Simulation summary

1. ordered Sn0.5Ge0.5O2 (space group Pmn21), under uniaxial strain of +1% in the [100] direction: DFT-PBEsol effective mass of electrons 0.18 m0
2. YNbO4 (space group P-4m2), at 4 GPa: DFT-PBE (remark: doubtful) effective mass of electrons 0.64 m0
3. PdRbCsIBr5 (space group Imm2): rSCAN (remark: doubtful) effective mass of electrons 0.49 m0
4. yttrium oxytelluride (space group I4/mmm), biaxially strained by +1% in the (001) plane: DFT-r2SCAN effective mass of electrons 1.62 m0
5. SnSi3C4 (space group P-43m), +1% biaxial strain in the (111) plane: DFT-PBE effective mass of electrons 0.56 m0
6. NbCo3Li2O8 (space group P63mc), under uniaxial strain of -1.2% in the [11-20] direction: DFT-PBE (remark: doubtful) effective mass of electrons 4.41 m0
7. CuNa2F4 (space group P21/c): DFT-PBEsol (remark: doubtful) effective mass of electrons 4.28 m0
8. ordered W0.25Mo0.75Te2 (space group Pmm2), ε = +2% along [100], all other strain components zero: rev-vdW-DF2 effective mass of electrons 0.53 m0
9. Al2ScLaO6 (space group P4/mmm): DFT-PBE effective mass of electrons 0.81 m0
10. HfO2 (space group Pca21), +1.5% biaxial strain in the (001) plane: DFT-PBE effective mass of electrons 1.89 m0
11. ZrWO5 (space group I4mm), on the lattice of TiWO5: DFT-PBE effective mass of electrons 0.42 m0
12. ordered MoS0.25Se1.25Te0.5 (space group P3m1), biaxially strained by +0.8% in the (0001) plane: PBE+D3(BJ) (remark: doubtful: the gap is so narrow that the bands may be inverted) effective mass of electrons 0.67 m0
13. Cd2MgSe3 (space group P21), under uniaxial strain of -0.5% in the [010] direction: mBJ effective mass of electrons 0.22 m0
14. 19H-silicon carbide, biaxially strained by +1% in the (10-10) plane: DFT-r2SCAN effective mass of electrons 0.40 m0 [experimental value: unstrained SiC (phase not stated): electron mass 0.6 m_e (mean value)]
15. LiGaO2 (space group Pna21): DFT-PBEsol effective mass of electrons 0.40 m0
16. Ga5ScN6 (space group Cm): DFT (LDA) effective mass of electrons 0.20 m0
17. ordered Zn1.5Cd0.5Sn0.5Si0.5O4 (space group R3m): vdW-DF2 effective mass of electrons 0.19 m0
18. ordered Si0.5Sn0.5 (space group R3m): WC (remark: doubtful: the gap is so narrow that the bands may be inverted) effective mass of electrons 0.12 m0
19. perovskite KZnF3 (space group Pm-3m), -0.75% uniaxial strain along [001]: DFT-PBE effective mass of electrons 0.44 m0
20. NaCrSe2 (space group C2/m), at 3 GPa: DFT-PBE (remark: not the ground state) effective mass of electrons 0.50 m0
21. ordered Hf0.5Ti0.5Si0.5Ge0.5O4 (space group I-4m2), at the lattice parameters of HfZrSiGeO8: mBJ (remark: doubtful) effective mass of electrons 7.37 m0
22. ordered GaTe0.25Se0.75 (space group P3m1), ε = +2.4% along [11-20], all other strain components zero: vdW-DF-cx (remark: doubtful: the gap is so narrow that the bands may be inverted) effective mass of electrons 0.07 m0
23. Li4SbTaO6 (space group C2): DFT-PBE (remark: doubtful) effective mass of electrons 2.36 m0
24. germanium phosphide, nanosheet, biaxial strain ε∥ = -0.5%: GLLB-SC effective mass of electrons 0.28 m0
25. ordered ZnTe0.25Se0.25S0.5 (space group Cm): PW91 effective mass of electrons 0.13 m0
26. CsKAs2F12 (space group P-1): AM05 effective mass of electrons 0.93 m0
27. ordered In0.25Sc0.5Al0.25N (space group P-4m2): DFT-PBEsol effective mass of electrons 0.31 m0
28. layered lithium niobite, at p = 3 GPa: DFT-PBE effective mass of electrons 1.71 m0
29. ordered Ga0.8Al0.2N (space group I-4m2), biaxially strained by -1.5% in the (100) plane: DFT-PBE effective mass of electrons 0.19 m0
30. ordered LiCl0.75Br0.25 (space group C2/m), biaxially strained by +1.2% in the (010) plane: DFT-r2SCAN effective mass of electrons 0.47 m0
31. BeTeO4 (space group I-4): DFT (LDA) effective mass of electrons 0.65 m0
32. Cu2PbO2 (space group C2/c), +1.12% shear strain between [001] and [010]: PW91 effective mass of electrons 0.40 m0